First-principles data

[harmonic transition-state theory on rev-vdW-DF2] the reaction N2H4* → NH2NH* + H* on Ir(111) precovered with 1.9 (Cp) per nm², 1.61 nm² cell (remark: this method missed its lab check on clean surfaces' barriers; the layer has a lower arrangement that the search missed; any barrier to entering the layer is left out): decadic logarithm of the reactive sticking coefficient at 300 °C in the absence of blocking by the layer = 0.0
[harmonic transition-state theory on RPBE//rev-vdW-DF2] CH3CH2I* → CH2CH2I* + H* on acac-precovered Mo(110) (2.3 acac/nm²), 1.75 nm² cell, acac: acetylacetonate (remark: the layer has a lower arrangement that the search missed; the path may rise further; any barrier to entering the layer is left out; only an estimate, as no saddle converged; may be too fast, as any rise to the separated fragments isn't counted; a reactant or product has no intact minimum; further bonds break past the saddle): decadic logarithm of the reactive sticking coefficient at 300 °C in the absence of blocking by the layer = -13.7
[harmonic transition-state theory on optB88-vdW//rev-vdW-DF2] adsorbed Ru(acac)2(CO)2 → adsorbed Ru(CH3C(O)CHC(CH2)O)(acac)(CO)2 + adsorbed H on Ru(0001) pre-covered by CH3 at 5.0 nm⁻², 1.59 nm² cell, acac: acetylacetonate (remark: the same calculation in rev-vdW-DF2 missed its lab check on clean surfaces' barriers; any barrier to entering the layer is left out; may be too fast, as any rise to the separated fragments isn't counted): decadic logarithm of the reactive sticking coefficient at 300 °C in the absence of blocking by the layer = 0.0
[harmonic transition-state theory on r2SCAN+rVV10//rev-vdW-DF2] H2O(ads) → OH(ads) + H(ads) on Rh(111) with 1.3 nm⁻² of preadsorbed hexafluoroacetylacetonate, 1.57 nm² cell, hfac: hexafluoroacetylacetonate (remark: the same calculation in rev-vdW-DF2 missed its lab check on clean surfaces' barriers; any barrier to entering the layer is left out; the slab's lower magnetic state isn't used): decadic logarithm of the reactive sticking coefficient at 300 °C in the absence of blocking by the layer = -2.9